Relaxed structures from a DFT study of the gas-phase ligand exchange Nb(CH3)3Cl2 + BH3 → NbH(CH3)2Cl2 + BH2CH3

They can include metastable forms and fragments. Learned potentials proposed many of the starting structures.

The products' complex (1 B, 3 C, 2 Cl, 12 H and 1 Nb atoms, singlet), relaxed in ωB97X-D3(BJ):
19
pbc="F F F"
Nb -0.365 0.265 -0.772
C 0.621 0.875 -2.608
H 1.241 1.775 -2.478
H -0.203 1.116 -3.302
H 1.227 0.072 -3.054
C -1.107 -0.922 2.771
H -1.674 -1.866 2.809
H -1.657 -0.183 3.376
H -0.136 -1.096 3.261
C 1.73 0.065 -0.25
H 2.211 1.043 -0.407
H 1.92 -0.276 0.775
H 2.178 -0.649 -0.96
Cl -1.312 -1.436 -1.989
Cl -1.275 2.371 -0.705
B -0.938 -0.425 1.29
H -0.25 0.645 1.142
H -1.943 -0.176 0.579
H -0.268 -1.199 0.521
